Simulation summary

Rb5AlO4 (space group Pnma, #62) by r2SCAN → K_0 30 GPa
(216) Nb3W surface (space group P4/mmm, #123) by r2SCAN → work function 3.86 eV
NiPd4O5 (space group P42/m), temperature: 300 by Boltzmann equation in the hybrid HSE06 (remark: without scattering by spins, k-mesh untested) → direction-averaged lattice thermal conductivity κ_lat at 300 K from the HSE06 phonon BTE 58.98 W/mK, min. principal κ_L (300 K, BTE, HSE06) 56.75 W/mK, lattice thermal conductivity anisotropy ratio κ_max/κ_min at 300 K (BTE, HSE06) 1.12
CsAu (space group Fm-3m, #225) by DD-r²SCANH with spin-orbit coupling → E_g^dir − E_g (DD-r2SCANH) 0.00 eV
VFeNi2B3 (space group Pnma) by r2SCAN → volumetric mass density 7.02 g cm⁻³, E_coh 5.67 eV/atom, total DOS at the Fermi energy 0.522 per eV per atom
Co2Ti10CN4I3 (space group P-4m2, #115), wavelength: 555, thickness: 200 by r2SCAN → b* component in CIE L*a*b* color space 0.0, CIE 1976 a,b chroma 6, planar-surface α_s 55 %, light transmittance τ_v of a layer of thickness 200 nm under daylight illumination 0.00 %, hyperbolic bandwidth 0.00 eV, reflectance difference between polarizations at 555 nm 3 points
ordered Ge0.5Si0.5O2 (space group Cmmm, #65), temperature: 300, mass of: Si, mass: 72.6 by Boltzmann equation in the hybrid HSE06, with Si's mass set to 72.6 → average κ_L at 300 K (HSE06 BTE, one element's mass modified) 50.90 W/mK, lattice thermal conductivity along the most conductive direction at 300 K from the Boltzmann transport equation (HSE06, atomic mass of one element changed) 66.86 W/mK, smallest eigenvalue of κ_lat (HSE06, phonon BTE, T = 300 K, one element's mass altered) 39.05 W/mK, ratio of maximum to minimum directional lattice thermal conductivity at 300 K from the Boltzmann transport equation with HSE06 and a modified atomic mass for one element 1.71, directionally averaged lattice thermal conductivity of the isotopically pure crystal at 300 K from the Boltzmann transport equation using HSE06, with an altered atomic mass for one element 52.82 W/mK, mean frequency-normalised phonon broadening at 300 K from HSE06 Boltzmann transport with one element's atomic mass artificially changed 0.77 %
Mg3B3C3Bi (space group R3), (0001) surface by r2SCAN → surface energy 0.67 J m-2
α-Ga2O3, temperature: 300, bands: hse06, carriers: electrons, doping: 19 by phonons at Γ and the response to a field (r²SCAN) → total (electronic + ionic) dielectric constant passed to AMSET 14.2, effective polar optical phonon energy 79 meV
CaCu2Ga (space group Pna21, #33) by phonons alone in r²SCAN, at 300 K → electronic mean free path ℓ at T = 300 K from r²SCAN, with any spin–orbit coupling correction included 11.0 nm, phonon-limited electrical resistivity at 300 K 23.33 μΩ·cm
scheelite SrWO4 (space group I41/a), (001) surface by r2SCAN → surface energy 0.54 J m-2
(100) ordered Sn2SiTe0.5SeS2.5 surface (space group P1, #1) by r²SCAN+rVV10 → surface energy 0.32 J m-2
Ba2AlTaO6 (space group Fm-3m, #225), temperature: 300 by HSE06 → BTE-calculated κ_latt in the direction of easiest heat flow at 300 K (DFT-HSE06) 8.16 W/mK, direction-averaged LTC in the isotopically pure limit at 300 K (phonon BTE at the HSE06 level) 8.20 W/mK, relative weight of the four-phonon channel in the scattering of phonons that carry heat, from HSE06-based Boltzmann transport at 300 K 4.5 %, κ-weighted median phonon MFP (HSE06, BTE, 300 K) 43.3 nm, κ_lat (a axis, 300 K, HSE06 BTE) 8.16 W/mK, phononic thermal conductivity κ_ph parallel to the crystallographic b axis at 300 K from the BTE at the HSE06 level 8.16 W/mK
CuSbTeSe (space group Pnma, #62), temperature: 300 by r²SCAN+rVV10 → LTC in the direction of easiest heat flow at 300 K from the phonon Boltzmann equation at the r2SCAN level 1.75 W/mK, κ_L (avg., isotopically pure, 300 K, r2SCAN-BTE) 1.02 W/mK, four-phonon scattering fraction for heat-carrying modes at 300 K from the Boltzmann transport equation with r2SCAN 18.3 %, thermal-conductivity-weighted median phonon mean free path at 300 K from r2SCAN BTE calculations 11.1 nm, κ_L along a at 300 K (BTE, r2SCAN) 0.80 W/mK, BTE-calculated b-direction phonon thermal conductivity κ_ph at 300 K in r2SCAN 1.75 W/mK
InSn4Bi4Sb3 (space group P3m1, #156) by r²SCAN+rVV10 → intermediate principal plasma energy normalized to the largest 0.86, planar-surface α_s 15 %, light transmittance τ_v of a layer of thickness 10 nm under daylight illumination 14 %, −ε_1/ε_2 at 633 nm 1.61, optical reflectivity at a wavelength of 633 nm 85 %, reflectance difference between polarizations at 633 nm 3 points
Sc2Hf3GaSb3 (space group P63/mcm, #193) by r²SCAN+rVV10 → calculated band gap E_g 0.00 eV
As2Te2Se (space group P21/c, #14), temperature: 600, bands: hse06, carriers: electrons, doping: 19 by AMSET without the carriers' screening of phonons (r²SCAN's bands fitted to HSE06's, with spin-orbit coupling) → second-best-axis μ_n at 600 K computed with AMSET 36 cm²/Vs, polar optical phonon (POP) fraction of intrinsic electron scattering at 600 K 92 %, polar optical phonon scattering rate of electrons in the pure crystal at 600 K 67.5 per ps, AMSET carrier mobility at an n-type doping level of 10¹⁹ cm⁻³ and T = 600 K 39 cm²/Vs, electrical conductivity at an electron concentration of 10¹⁹ cm⁻³ and 600 K (AMSET) 63 S/cm, Seebeck coefficient calculated with AMSET at 600 K and an electron concentration of 10¹⁹ cm⁻³ -387 μV/K
YGaAl (space group P63/mmc) by PBEsol → modulus of rigidity (G) 56 GPa, elastic modulus 136 GPa
ErGaO3 (space group P63cm, #185) by r2SCAN → Fröhlich α_e 1.49, large-polaron binding energy E_p (electrons) 110.3 meV, effective mass of the large electron polaron 0.509 m_0, mode-averaged longitudinal polar-optical phonon energy 73 meV, clamped-ion dielectric constant ε_∞ for polaron modeling 3.89, static dielectric constant ε_0 in the Fröhlich polaron model 12.0
(10-10) Ti7Al surface (space group P-6m2, #187) by r2SCAN → surface energy 2.09 J m-2
CaMn4O5 (space group C2/m, #12) by r²SCAN+U → volumetric mass density 4.91 g cm⁻³
YGeSbTe4 (space group Cm, #8) by r2SCAN → volumetric mass density 5.42 g cm⁻³, formation energy with respect to competing phases 38 meV atom⁻¹, E_coh 3.44 eV/atom
InN by HSE06 → HSE06 density-of-states hole mass m_dh 2.01 m_0, hole Fermi surface complexity factor (HSE06) 1.6, m_h* in the lightest direction (HSE06) 1.42 m_0, HSE06 hole effective mass along the heaviest direction 1.65 m_0, smallest HSE06-calculated vertical energy distance from the hole band to the next band near the VB edge 0.01 eV, assured valence-band Fermi surface complexity factor N_v*K* from HSE06 1.6
AlAsO4 (space group I-4, #82) by r2SCAN → κ_L along a at 300 K (BTE, r2SCAN) 8.55 W/mK, BTE-calculated b-direction phonon thermal conductivity κ_ph at 300 K in r2SCAN 8.55 W/mK, r2SCAN BTE lattice thermal conductivity along c at 300 K 5.76 W/mK, thermal-conductivity-weighted median phonon mean free path at 300 K from r2SCAN BTE calculations 15.0 nm, κ_L (avg., isotopically pure, 300 K, r2SCAN-BTE) 7.63 W/mK, four-phonon scattering fraction for heat-carrying modes at 300 K from the Boltzmann transport equation with r2SCAN 42.3 %
(10-14) Ta6Zn7 surface (space group R-3m, #166) by r2SCAN → surface energy 2.45 J m-2
Hf3Ti7O20 (space group P21/c) by HSE06 → total magnetic moment per atom 0.00 μB per atom
Sc4HO2 (space group P-42m, #111) by r²SCAN+rVV10 → enthalpy of formation -1.84 eV/atom
(20-25) RbPbAt3 surface (space group R3c, #161) by r²SCAN+rVV10 → surface energy 0.21 J m-2
La3InPo6 (space group Cmc21), temperature: 900, bands: hse06, carriers: holes, doping: 19 by AMSET without the carriers' screening of phonons (r²SCAN's bands fitted to HSE06's, with spin-orbit coupling) → hole mobility at 900 K (AMSET) 15 cm²/Vs, AMSET hole mobility along the second-best axis at 900 K 10 cm²/Vs, fraction of hole scattering due to polar phonons in the pure crystal at 900 K 95 %, 1/τ_POP (holes, pure crystal, 900 K) 182.7 per ps, hole mobility at p = 10¹⁹ cm⁻³ and 900 K (AMSET) 14 cm²/Vs, AMSET-predicted p-type electrical conductivity at a carrier density of 10¹⁹ cm⁻³ and T = 900 K 26 S/cm
wurtzite AlP (space group P63mc, #186), temperature: 300, grain: 20 by Boltzmann equation in r²SCAN+rVV10 → r2SCAN BTE lattice thermal conductivity at 300 K, averaged over x, y and z 94.54 W/mK, lowest principal lattice thermal conductivity at 300 K from the phonon Boltzmann equation with r2SCAN force constants 89.97 W/mK, max-to-min anisotropy ratio of the phonon thermal conductivity at 300 K from r²SCAN BTE calculations 1.08, mean ratio of phonon line width to phonon frequency at 300 K (DFT-BTE, r2SCAN) 0.30 %, Wigner coherence term as a fraction of the total lattice thermal conductivity at 300 K (r2SCAN, Boltzmann transport) 0.00 %, average lattice thermal conductivity at 300 K for a grain size of 20 nm (r2SCAN+rVV10) 12.9 W/mK [expt.: AlP (F-43m): thermal conductivity = 0.9 W/(cm K) (300 K)]
ScTiN2 (space group I41/amd, #141) by r2SCAN → enthalpy of formation -2.04 eV/atom
LiCuMn5Te8 (space group P-42m), wavelength: 633, thickness: 10 by r2SCAN → reflectance difference between polarizations at 633 nm 1 points, spectrally averaged (400–700 nm) volume-normalised absorption of a small nanosphere in water 8.1 μm² per μm³, spectrally averaged (700–1350 nm) volume-normalised absorption of a small nanosphere in water 26.9 μm² per μm³, mean interband contribution to Im ε between 800 and 2500 nm 8.0